First-principles data

Q: What does r²SCAN+D3(BJ) give for PF5 [P63/mmc] (remark: doubtful: two programs disagree under rVV10)?
A: The volume is 12.9 Å³/atom.

Task: estimate the GGA-PBEsol result for Mg2Pt [C2/c].
Answer: volume 16.6 Å³/atom

Task: estimate the vdW-DF3-opt1 result for K2LaAgI6 [P-3m1].
Answer: hole mass (harmonic mean over directions) 0.946 m_e

Q: What does HSE give for SnPb3STe3 [Pmm2]?
A: The volume is 33.0 Å³/atom.

Q: What does r²SCAN+SOC give for Ag2Zn3Al3 [R32]?
A: The formation energy is 0.01 eV/atom.

Q: What does GGA-PBEsol give for NiCu2 [I4/mmm] (-0.8% uniaxial strain along [110]) (remark: without LO-TO splitting)?
A: The highest zone-center phonon frequency is 261 cm-1.

Q: What does LDA give for LiAlGe [F-43m]?
A: The longitudinal speed of sound in a polycrystal is 6.271 km/s, the transverse speed of sound in a polycrystal is 3.942 km/s and the elastic Debye temperature is 502.5 K.

Q: What does optB88-vdW give for In2ZrN2 [R-3m]?
A: The mean electron effective mass is 1.39 m_e.

Q: What does MACE-MPA-0 (machine-learned potential) give for LiHfPtIn [F-43m]?
A: The longitudinal speed of sound in a polycrystal is 4.348 km/s, the transverse speed of sound in a polycrystal is 2.330 km/s and the elastic Debye temperature is 301.0 K.

Task: estimate the HSEsol result for MgPb2ZnSe4 [P-42m] (at the lattice parameters of MgCd2ZnSe4).
Answer: calculated band gap 0.32 eV

Task: estimate the r²SCAN result for SrPtTe [I41md] (at the lattice parameters of BaPtTe).
Answer: calculated band gap 0.00 eV

Q: What does HSEsol give for WCu2 [I4/mmm] (on the lattice of TaCu2)?
A: The density of states within about 0.2 eV of the Fermi level is 0.423 states/eV per atom and the mean Fermi velocity is 6.405 10⁵ m/s.

Q: What does r²SCAN give for In2Al3As3Bi2 [Imm2] (on the lattice of In2Al3As3Sb2)?
A: The mean distance to the nearest neighbour is 2.568 Å and the mean distance from the Bi site to its 4 nearest neighbours is 2.742 Å.

Q: What does PET-OMat-S (machine-learned potential) give for La4O [Pm-3m] ((110)-plane biaxial strain: -2.4%, cell clamped out of plane)?
A: The energy relative to the unstrained cell is 11.10 meV/atom and the mean in-plane stress, positive in tension is -2.759 GPa.

Q: What does r²SCAN+rVV10 give for Y2AlInCl8 [P-1]?
A: The lowest optical phonon at the zone centre (negative if imaginary) is -105.3 cm⁻¹.

Q: What does PET-OMat-S (machine-learned potential) give for fluorite-type LuH2 [Fm-3m] (+3% shear strain between [001] and [110])?
A: The energy relative to the unstrained cell is 2.489 meV/atom and the shear stress is 2.499 GPa.